Calculated properties

crystal, system, functional, remark, "lasting energy change (of the relaxed slab and whatever left it, at rest, over the untouched slab and the free projectile) [eV]"
reconstructed a-Al2O3 surface with F, "one impact of a neutral 25 eV Ar atom, normal incidence, aimed 0.1 Å from the highest Al atom, on a line passing 0.84 Å from an F 1.3 Å above the top and 0.10 Å from an Al at the top, slab at 0 K", RPBE on r2SCAN geometries, "not checked against measurements; one trajectory, not a mean; a learned potential made the glass", 1.15